r2SCAN+rVV10 gives Cs2ZrCl6(111) covered by Ag(111) a shortest distance across of 3.20 Å and an interface dipole of 0.892 eV.